NbS6Se6Sn4Zr (space group P3m1) | PBE+D3(BJ) | ρ: 5.353 g/cc | avg. NN distance rNN: 2.618 Å | lattice parameter a: 3.668 Å | length of lattice vector c: 35.27 Å | average distance d_avg from Nb to the 6 nearest atoms: 2.638 Å | average distance d_avg from Zr to the 6 nearest atoms: 2.671 Å
As4GeO2Ti3 (space group P1) | PBE | ρ: 3.880 g/cc | avg. NN distance rNN: 2.098 Å | lattice parameter a: 5.120 Å | cell length b: 6.979 Å | length of lattice vector c: 7.214 Å | average distance between each Ge atom and its closest neighbour: 1.849 Å
Br3Cl3Cu2K2 (space group Cm) | PBEsol | ρ: 3.691 g/cc | avg. NN distance rNN: 2.518 Å | lattice parameter a: 11.80 Å | cell length b: 6.757 Å | length of lattice vector c: 6.245 Å | lattice angle β of the conventional cell: 94.68 °
C5HfMoNb2Ta (space group Imm2) | PBE | ρ: 10.31 g/cc | avg. NN distance rNN: 2.222 Å | lattice parameter a: 3.169 Å | cell length b: 4.494 Å | length of lattice vector c: 15.86 Å | average distance d_avg from Ta to the 6 nearest atoms: 2.241 Å
ErGdO8V2 (space group I-4m2) | PBE | ρ: 5.568 g/cc | avg. NN distance rNN: 1.823 Å | lattice parameter a: 7.227 Å | length of lattice vector c: 6.330 Å | average distance d_avg from Er to the 8 nearest atoms: 2.387 Å | average distance d_avg from Gd to the 8 nearest atoms: 2.408 Å
B2Zr (space group Cmmm) | PBE | ρ: 6.071 g/cc | avg. NN distance rNN: 2.070 Å | average distance d_avg from Zr to the 12 nearest atoms: 2.548 Å [measured: B2Zr (P6/mmm): density 6.09 g/cm³ (X-ray density)]
HfNb3O8 (space group C222) | PBE | ρ: 5.974 g/cc | avg. NN distance rNN: 2.042 Å | lattice parameter a: 5.690 Å | cell length b: 10.08 Å | length of lattice vector c: 5.670 Å | average distance d_avg from Nb to the 6 nearest atoms: 2.055 Å
AlGaLa2Ni8 (space group P-6m2) | PBEsol | ρ: 8.088 g/cc | avg. NN distance rNN: 2.498 Å | lattice parameter a: 5.113 Å | length of lattice vector c: 7.654 Å | average distance d_avg from Al to the 6 nearest atoms: 2.432 Å | average distance d_avg from Ga to the 6 nearest atoms: 2.433 Å
CdCsN2Y (space group P222) | PBEsol | ρ: 4.791 g/cc | avg. NN distance rNN: 2.495 Å | lattice parameter a: 5.913 Å | cell length b: 6.144 Å | length of lattice vector c: 6.911 Å | average distance d_avg from Cs to the 6 nearest atoms: 3.370 Å
TaNbAsP (space group Cm) | r2SCAN | ρ: 9.468 g/cc | avg. NN distance rNN: 2.557 Å | lattice parameter a: 12.09 Å | cell length b: 3.377 Å | length of lattice vector c: 10.21 Å | lattice angle β of the conventional cell: 106.5 °
PtAuBiSn (space group P3m1) | PBE | ρ: 12.51 g/cc | avg. NN distance rNN: 2.807 Å | average distance d_avg from Pt to the 8 nearest atoms: 2.843 Å | average distance d_avg from Au to the 8 nearest atoms: 2.952 Å
Al2C5SiTa3 (space group P1) | PBEsol | ρ: 9.427 g/cc | avg. NN distance rNN: 2.051 Å | lattice parameter a: 5.248 Å | cell length b: 5.267 Å | length of lattice vector c: 5.295 Å | average distance d_avg from Si to the 3 nearest atoms: 1.992 Å